Calculated properties

Crystal & Space group & System & Functional & Remark & Lowest stable charge state [e] \\
\hline
orthorhombic antimony triselenide & No. 62 & nitrogen on the selenium site (N_Se), substitutional on Wyckoff letter c (multiplicity 4), antimony coordination number 3, mean neighbour distance 2.87 Å & HSE06 & a further charge may be stable; not checked against measurements & -1 \\
GaAlSb2 & P-4m2 & Rh on Al's site, an ordered alloy & r2SCAN+rVV10 with HSE06 band edges & a charge may not be stable & -2 \\
zinc-blende boron phosphide & No. 216 & cerium on the boron site (Ce_B) & HSE06 & not checked against measurements & 0.00 \\
Al7BN8 & No. 8 & iridium on the boron site (Ir_B), alloy with an ordered atomic arrangement & DD-RSH-CAM & a charge may not be stable; the carriers may be the host's own & -4 \\
monoclinic As2Se3 & P21/c & interstitial Mn & DD-RSH-CAM & a lower state may be missing; a charge may not be stable; a further charge may be stable; this method missed its lab check & -3 \\
orthorhombic perovskite PZO & No. 55 & selenium on the oxygen site (Se_O), 4f site with 2 Zr neighbours at a mean 2.05 Å & HSE06 & a charge may not be stable; a lower state may be missing; a further charge may be stable & -4 \\
zinc-blende AlP & F-43m & Cu on Al's site & HSE06 & this method missed its lab check & -2 \\
wurtzite beryllium oxide & No. 186 & gadolinium on the beryllium site (Gd_Be) & HSE06 & this method missed its lab check & -3 \\
rhombohedral BTO & No. 160 & silver on the titanium site (Ag_Ti) & DD-RSH-CAM & - & -3 \\
ferroelectric LiTaO3 & R3c & vanadium (V, which isn't a vacancy) on Ta's site & HSE06 & a charge may not be stable; a further charge may be stable; this method missed its lab check & -3 \\
AlSb (aluminum antimonide) & No. 216 & iridium on the aluminum site (Ir_Al) & r2SCAN+rVV10 with HSE06 band edges & - & -2 \\
indium antimonide-I & - & bismuth on the indium site (Bi_In) & HSE06 & a further charge may be stable; this method missed its lab check & 0.00 \\
rutile MgF2 & P42/mnm & interstitial Pt & DD-RSH-CAM & a further charge may be stable; a lower state may be missing; this method missed its lab check & -2 \\
luzonite Ga3AlAs4 & P-43m & Sn on As's site, an ordered alloy & r2SCAN with HSE06 band edges & this method missed its lab check & -1 \\
rhombohedral lithium niobate & No. 161 & silver in an interstitial position (Ag_i) & r2SCAN with HSE06 band edges & a further charge may be stable; a lower state may be missing & 0.00 \\
Al8SbAs7 & No. 216 & rhodium on the aluminum site (Rh_Al), site 16e of an ordered alloy, neighbours 3×As and 1×Sb, ⟨d⟩ = 2.49 Å & r2SCAN with HSE06 band edges & - & -1 \\
WO3 & P21/c & Br on O's site, on the 4e site with 2 W neighbours at a mean 1.97 Å & r2SCAN with HSE06 band edges & a further charge may be stable; this method missed its lab check & 0.00 \\
Aurivillius-phase SrBi2Ta2O9 & Cmc21 & Li on Sr's site & DD-RSH-CAM & this method missed its lab check & -1 \\
AlGa7As8 & No. 216 & tantalum on the gallium site (Ta_Ga), ordered compound, not a random alloy, Wyckoff site 4a, 4 × As at d_avg = 2.46 Å & HSE06 & - & 0.00 \\
2H-MoTe2 & P63/mmc & interstitial Al & r2SCAN+rVV10 with HSE06 band edges & a lower state may be missing; a further charge may be stable & -1 \\
HfZrO4 (HZO) & No. 4 & palladium on the hafnium site (Pd_Hf), alloy with an ordered atomic arrangement & DD-RSH-CAM & - & -4 \\
YAG garnet & - & gold on the yttrium site (Au_Y) & HSE06 & - & -2 \\
galena (PbS) & Fm-3m & Pt on Pb's site & r2SCAN+rVV10 with HSE06 band edges & this method missed its lab check & -2 \\
HfSiO4 (hafnium silicate) & No. 141 & nitrogen on the oxygen site (N_O) & r2SCAN with HSE06 band edges & a further charge may be stable; this method missed its lab check & -1 \\